Calculated properties

β-Si3N4(0001) with 6.0 NH2 and 6.0 NH per nm², band of the C-H stretch of CH3 bonded to N (the 3rd highest in wavenumber of 4 such; one mode per cell) at the reacting site after the step N-H* + Hf(NEtMe)4 → N-Hf(NEtMe)3* + HNEtMe, 1.5 nm² cell by r2SCAN+rVV10 (remark: such values missed their lab check in r2SCAN+rVV10; the product may have lower forms) => harmonic vibrational frequency 2986 1/cm, anharmonic vibrational frequency in the Morse approximation 2847 1/cm, ν̃_harm with H replaced by ²H 2202 1/cm